Computed values

compound	system	theory	remark	H binding energy relative to interstitial H 6.0 Å into a-InGaZnO4, positive if bound, EF at midgap of a-InGaZnO4 [eV]
O-deficient site (V_O) with added H close to the a-SiO2/a-InGaZnO4 interface	at a depth of 2.2 Å in amorphous InGaZnO4 from interface 2	DFT-HSE06	one site in one model; the defect moves or rebonds away from this site; an unsure charge correction; a lower structure may be missing; the passivant doesn't stay bonded at the defect; binding against interstitial H probably comes from the glass's unlike sites, not an attraction; includes a wider rearrangement of the stack; not checked against measurements	0.37